Calculated properties

LAK on r²SCAN geometries gives an O atom (bonded to 1 In and 3 Zn; 3.94 Å from the defect) at an O vacancy holding one H (charge +1; as H on metal; the missing O was bonded to 1 Ga and 2 Zn; nearest metals Zn at 2.1 Å, Ga at 2.2 Å, Zn at 2.5 Å, Zn at 3.3 Å and Ga at 3.8 Å) in amorphous InGaZnO4 of low density (5.53 g/cm³) (remark: such values missed their lab check; a learned potential made the glass; includes a lasting rearrangement of the glass) an electric quadrupole coupling constant C_Q of the O-17 nucleus of 1.70 MHz.